At the optB86b-vdW level, a 5-layer stack of WSe2 in AbA BcB CbC BcB CaC stacking (anion positions in capital letters, lowest atomic plane first) (remark: not checked against measurements) shows an interlayer distance between the facing atomic planes of layers 1 and 2 from the bottom of 3.198 Å, an interlayer distance between the facing atomic planes of layers 2 and 3 from the bottom of 3.188 Å, an interlayer distance between the facing atomic planes of layers 3 and 4 from the bottom of 3.189 Å and an interlayer distance between the facing atomic planes of layers 4 and 5 from the bottom of 3.200 Å.
According to rev-vdW-DF2, 5-layer WS₂ with AbA BcB AbA CaC AbA stacking (anion positions in capital letters, lowest atomic plane first) (remark: not checked against measurements) has an interlayer distance between the facing atomic planes of layers 1 and 2 from the bottom of 3.051 Å, an interlayer distance between the facing atomic planes of layers 2 and 3 from the bottom of 3.050 Å, an interlayer distance between the facing atomic planes of layers 3 and 4 from the bottom of 3.050 Å and an interlayer distance between the facing atomic planes of layers 4 and 5 from the bottom of 3.051 Å.
At the LDA level, a 4-layer MoS₂ slab with the stacking sequence AbA BcB CbC BaB (anion positions in capital letters, lowest atomic plane first) (remark: not checked against measurements) shows an interlayer distance between the facing atomic planes of layers 1 and 2 from the bottom of 2.893 Å, an interlayer distance between the facing atomic planes of layers 2 and 3 from the bottom of 2.930 Å and an interlayer distance between the facing atomic planes of layers 3 and 4 from the bottom of 2.895 Å.
According to rev-vdW-DF2, a 4-layer stack of BN in Ab Bc Ab Ba stacking (sites lettered from the bottom, anions in capitals) (remark: not checked against measurements) has an interlayer distance between the facing atomic planes of layers 1 and 2 from the bottom of 3.272 Å, an interlayer distance between the facing atomic planes of layers 2 and 3 from the bottom of 3.259 Å and an interlayer distance between the facing atomic planes of layers 3 and 4 from the bottom of 3.285 Å.